Q: What does PW6B95-D3(BJ)//ωB97X-D3(BJ) give for the formation of Ir(PF3)4 and H2 from IrH(PF3)4 and a free H atom via gas-phase abstraction (remark: the same calculation in ωB97M-V missed its lab check on transition metals' reaction enthalpies; strong spin-orbit coupling is left out)?
A: The ΔH_rxn at 298 K is -95.4 kJ/mol.

Q: What does r²SCAN+rVV10//rev-vdW-DF2 give for the reaction Cu(hfac)(cod)(g) + 18/5 H2O(g) → Cu(s) + cod(g) + 14/5 CO2(g) + 11/10 C2H2(g) + 6 HF(g) (cod: 1,5-cyclooctadiene, hfac: hexafluoroacetylacetonate) (remark: this method missed its lab check, putting depositions too far uphill)?
A: The electronic energy of reaction is 1.39 eV, the Gibbs free energy of reaction at 200 °C and 1 bar partial pressure of each gas is -3.51 eV, the Gibbs free energy of reaction at 300 °C and 1 bar partial pressure of each gas is -4.45 eV and the Gibbs free energy of reaction at 400 °C and 1 bar partial pressure of each gas is -5.39 eV.

Q: What does r²SCAN on r²SCAN+rVV10 geometries give for an In atom (in C2H6In; bonded to 2 C, and to 2 Co of the surface) of the adsorbed product of the step InMe3 → InMe2* + Me* on bare Co(0001) (coverage 1.19 per nm²) (remark: the product may have lower forms)?
A: The ground-state q_Bader(In) is 0.87 e, the atoms-in-molecules (AIM) charge on In with the core vacancy present and its charge counted is 0.90 e and the adsorbate's uptake of Bader electrons in response to core ionisation (overstates the charge transfer) is 0.94.

Q: What does r²SCAN+rVV10 give for a top Al atom (originally bonded to 3 F and 3 O) carrying 3 Br (the surface has 3 F fewer) on (0001) surface of fluorinated α-Al2O3, 10.2 F atoms/nm² (in a rebuilt form of the surface, 1.37 nm² cell) (remark: a state may be metastable; the surface has many rebuilt forms, and lower ones may exist)?
A: The outward displacement Δz of the aluminum atom is 0.11 Å.

Q: What does PBEsol on HSE06 geometries give for P on Ge's site next to Sb on Si's site in zinc-blende SiGe (F-43m) (an ordered alloy, charge +1, spin 1/2, about C3v symmetry, nucleus: Ge with 3 Si at 2.38 to 2.39 Å and 1 Sb at 2.61 Å, 4.43 Å from the atom with the most spin, mean of 3 alike) (remark: the isotropic part lacks core polarization)?
A: The isotropic hyperfine coupling A_iso of the ⁷³Ge nucleus is -1.37 MHz and the uniaxial part (A∥ − A_iso)/2 of the Ge-73 hyperfine tensor is -1.66 MHz.

Q: What does HSE06 on r²SCAN geometries give for an O atom (bonded to 2 In and 1 Ga at 1.86 to 2.23 Å) in amorphous In-Ga mixed oxide with a molar In-to-Ga ratio of 2:1 (defect-free, quenched sample 6) (remark: such values missed their lab check; a learned potential made the glass)?
A: The NQCC C_Q for ¹⁷O is 5.85 MHz.

Q: What does ωB97M-V/SMD//B3LYP-D4 give for Ti–N bond breaking by acid (H3O⁺) hydrolysis at an oxidized titanium nitride surface in water (cluster model: TiF3-NH2) (3 further explicit waters, etchant at 1 mol/L, hydrolysis) (remark: this method missed its lab check; the metal has fewer neighbors than in many solids, so may react far more easily than its film; the metal may hold too few waters; ωB97M-V's barriers on metals are below measured ones)?
A: The free energy of activation ΔG_act (25 °C, max. rise from reactants or any prior minimum) is 60.5 kJ/mol and the decadic logarithm of the Eyring–Polanyi rate per bond in s⁻¹ at 25 °C with etchant at 1 mol dm⁻³ is 2.2.

Task: estimate the PBEsol on r²SCAN geometries result for migration of the chromium interstitial in hexagonal V2AlC (P6_3/mmc).
Answer: magnetic moment of the chromium atom in the minimum-energy configuration 0 μ_B

Task: estimate the r²SCAN ΔSCF on r²SCAN+rVV10 geometries result for an O atom (in C4H9O; bonded to C, and to 2 Mo of the surface) of reacted Hf(OtBu)4 (split into C12H27HfO3 (on O) and C4H9O (on Mo)) on O-covered Mo(110) (0.50 ML, threefold sites, 2×1) (coverage 0.55 per nm²) (remark: not checked against measurements; other products may be lower).
Answer: core-level O 1s binding-energy shift (relative to O bonded to C and Hf in gaseous Hf(OtBu)4, after adding the adsorbate-free surface's work function) -0.37 eV, initial-state part of the O 1s shift (relative to O bonded to C and Hf in gaseous Hf(OtBu)4, after adding the adsorbate-free surface's work function) 2.27 eV and final-state (screening) part of the O 1s shift (relative to O bonded to C and Hf in gaseous Hf(OtBu)4, after adding the adsorbate-free surface's work function) -2.64 eV

Q: What does LC-ωPBE-D3(BJ)/SMD//B3LYP-D4 give for the aqueous cleavage of the Si-Cl bond of Si(SiH3)3-Cl (a cluster model of silicon after a halogen's etch) by acid hydrolysis with H3O⁺ (4 further explicit waters, etchant at 1 mol/L, associative path) (remark: this method missed its lab check; in ωB97M-V/SMD it lies below a neighboring minimum, so is no barrier from that side; probably too high, as the hydronium must stay beside the bond)?
A: The Gibbs free energy of the first transition state (Si-O bond formation) relative to the separated reactants at 25 °C is 43.2 kJ/mol.

Task: estimate the ωB97X-D3(BJ) result for the gas-phase reaction Ru(tmm)(CO)2 + C6H5OH → RuH(OC6H5)(tmm)(CO)2 (second reactant: a molecular model of a phenolic hydroxyl; surface modeled: an oxidised carbon mask, or a resist; tmm: trimethylenemethane) (remark: a species has a lower, rearranged form; a species is a high-lying triplet, not what would really form).
Answer: ΔS_rxn at 298 K and 1 bar -151.1 J/(mol K) and ΔZPVE from reactants to products -15.9 kJ/mol

Task: estimate the r2SCAN meta-GGA result for a Ga atom (with a share of the trapped electrons; neighbours O at 1.86, 1.87 and 1.89 Å; nearest metal Ga at 2.58 Å; 2.88 Å from the defect) at interstitial H (charge -1; as a hydroxyl; nearest metals Zn at 2.6 Å, Ga at 2.6 Å, Zn at 2.7 Å, Zn at 2.8 Å and Ga at 2.9 Å) in amorphous Ga-Zn mixed oxide with a molar Ga-to-Zn ratio of 1:1 (remark: not checked against measurements; a learned potential made the glass; metals trap two of the electrons; without the cell's charged background, about 0.2 eV higher per unit of positive charge; with the core hole its sign may differ).
Answer: initial-state contribution to the Ga 1s binding energy shift from the average over Ga atoms in the defect-free film -0.05 eV and initial-state ΔBE(Ga 1s) vs. the same atom without the defect -0.03 eV

Task: estimate the HSE06 hybrid DFT result for monoclinic (P21/c) HfO2 with Y on 3.12% of cation sites and H on 1.56% of anion sites (stress-free, one quasi-random Hf31YO63H cell) (remark: not checked against measurements).
Answer: orientationally averaged ε_∞ 4.25

Task: estimate the harmonic transition-state theory on rev-vdW-DF2 result for the reaction IrCp(CO)2* → Ir(CO)2* + (Cp)* on Ir(111) precovered with 5.6 NH per nm² (1.61 nm² cell) (remark: this method missed its lab check on clean surfaces' barriers; the layer has a lower arrangement that the search missed; the barrier may be too high, as the path starts above the reactants' lowest state; counts from the reactant's rearranged layer; the top may be too high, as its layer is in a higher form than the reactant's; the search may have missed a lower arrangement of the layer; no saddle was found on the path; may be too fast, as any rise to the separated fragments isn't counted).
Answer: log10 of the reactive sticking probability at 300 °C, assuming no blocking by the layer -5.4

Task: estimate the HSE06 on r²SCAN geometries result for an O atom (bonded to 3 Ga at 1.85 to 1.89 Å) (the 3rd highest in coupling of 4 such) in amorphous Ga-Zn mixed oxide with a molar Ga-to-Zn ratio of 5:1 (defect-free, quenched sample 8) (remark: such values missed their lab check; a learned potential made the glass).
Answer: NQCC C_Q for ¹⁷O 5.87 MHz

Task: estimate the r²SCAN+rVV10 on r²SCAN geometries result for the recoil ejection of S from the surface of monolayer of WS2 (kick 50° from the outward normal at a random open azimuth to the S atom, which has 3 S-W bonds to the surface and is outermost, 1.39 nm² cell at 0 K) (remark: not checked against measurements).
Answer: unrelaxed binding energy of S (cost of removal as a neutral atom, all atoms fixed) 6.49 eV

Q: What does DD-RSH-CAM give for Pd on W's site in WO3 (P21/c)?
A: The minimum stable charge state is -3 e.

Q: What does dielectric-dependent range-separated hybrid r²SCAN give for an adatom of Pd on free-standing monolayer 1T-PtS2?
A: The equilibrium charge state at midgap is 0.00 e, the most positive stable charge state is 1 e and the lowest stable charge state is -1 e.

Q: What does PBEsol ΔSCF on r²SCAN+rVV10 geometries give for a surface F atom (bonded to 2 Hf; 3.3 Å below the adsorbate-free surface's top heavy atom) beside adsorbed atomic O on surface-fluorinated (-111)-oriented monoclinic HfO2 (fluorine areal density 18.3 nm⁻²) (coverage 0.76 per nm²) (remark: its lab check passed, but had no case like this; the surface is metastable, as it has a lower form; a bond of the surface opens)?
A: The F 1s core ionization energy (relative to the vacuum level of the surface with no adsorbate, calibrated using one experimental peak) is 692.91 eV.

Q: What does LAK on r²SCAN geometries give for a Zn atom (bonded to 4 O; 3.63 Å from the defect) at interstitial H (charge -1; as H on metal; nearest metals Zn at 1.7 Å, Zn at 1.8 Å, Zn at 1.9 Å, Zn at 2.6 Å and Zn at 3.3 Å) in amorphous Ga-Zn mixed oxide with a molar Ga-to-Zn ratio of 1:2 (remark: such values missed their lab check; a learned potential made the glass; usually not the lowest form at this charge; the sign means little, as η is near 1)?
A: The electric quadrupole interaction constant C_Q(⁶⁷Zn) is -19.9 MHz.

Task: estimate the r²SCAN+rVV10 result for a surface O atom (bonded to 2 Ga, and to Ga of the adsorbate; 1.7 Å below the adsorbate-free surface's top heavy atom) beside the adsorbed product of the step O-GaEt2* + O3 → O-GaEt(CH2CH2-OOOH)* (earlier: GaEt3 binds at O-H and loses Et as C2H6) on hydroxylated β-Ga2O3(010) (5.8 terminal OH/nm², 5.8 bridging OH/nm²) (coverage 0.73 per nm²) (remark: the product may have lower forms).
Answer: length of the shortest oxygen–gallium bond 1.86 Å, longest O–Ga bond 1.92 Å and surface–adsorbate O–Ga bond length 1.92 Å

Q: What does HSE06 hybrid DFT give for C substituting for O, with H added, near the a-Al2O3/a-InGaZn4O7 interface (0.3 Å into the amorphous Al2O3 from interface 1) (remark: one site in one model; this method missed its lab check)?
A: The isotropic C-13 hyperfine parameter of the atom with the largest spin population, charge +2 is 60.9 MHz.

Q: What does HSE06 on r²SCAN geometries give for an O atom (neighbours In at 2.03 Å (which has 4 O), Zn at 2.05 Å (3 O), In at 2.13 Å (5 O), In at 2.29 Å (6 O); 2.96 Å from the defect) at an O vacancy with one H 2.2 Å away (charge -1; as H on metal; the missing O was bonded to 1 In and 3 Zn; the metals nearest to the vacant site are Zn at 1.5 Å, In at 1.9 Å, Zn at 2.4 Å, Zn at 2.5 Å and Zn at 3.7 Å) in amorphous In-Ga-Zn-O (In:Ga:Zn = 2:1:2) (remark: such values missed their lab check; a learned potential made the glass; metals trap two of the electrons, and in HSE06 such forms are almost never as stable as charge +1)?
A: The NQCC C_Q for ¹⁷O is -2.59 MHz and the asymmetry parameter of the nuclear quadrupole interaction is 0.77.

Task: estimate the r²SCAN+rVV10 result for (001) surface of hydroxylated monoclinic ZrO2, 7.5 bridging OH groups per nm², following adsorption of 5.6 HF per nm² (1.07 nm² cell) (remark: a lower structure may exist; a rebuilt layer, which a real surface needn't reach).
Answer: valence band maximum of the slab's upper half relative to vacuum -6.95 eV and conduction band edge of the slab's upper half on the absolute (vacuum) scale -2.65 eV